crystal & symmetry & theory & volume per atom [Å^3/atom] \\
\hline
LaClBrI & R3m & HSE06+D3 & 35 \\
Bi3Sb2Te & P-3m1 & TM & 31 \\